Calculated properties

Cu2InAlSe4 in I-4; HSE; calculated minimum direct energy gap 1.51 eV; calculated Eg (with SOC) 1.43 eV